Computed values

| Crystal | Case | Theory | Remark | Result |
|---|---|---|---|---|
| W(110) slab, initially bare, with H surface coverage of 28.3 atoms per square nanometre | periodic surface cell, 0.85 nm² in area | r2SCAN+rVV10 | - | number of broken back bonds per cell 0.0 |
| the reaction AlH(Cp)* → Al(Cp)* + H* on Al/Co-terminated CoAl(110) | - | RPBE//rev-vdW-DF2 | - | transition-state energy relative to the adsorbed reactant 0.01 eV |
| electron-induced loss of a singly charged hydrogen cation from gas-phase Si<sub>2</sub>HCl<sub>5</sub> leaving neutral Si(SiCl<sub>3</sub>)Cl<sub>2</sub> and 2 free electrons | parent molecule: pentachlorodisilane | ωB97M-V//ωB97X-D3(BJ) | not checked against measurements | thermochemical onset at 0 K 17.20 eV |
| the gas-phase ion-pair formation e⁻ + Ge(NHMe)(NEtMe) → Ge(NHMe)⁻ + NEtMe⁺ (rearranged) + e⁻ | - | r2SCAN-D4//ωB97X-D3(BJ) | not checked against measurements; a ground state's spin is unsure | thermochemical onset at 0 K 7.83 eV |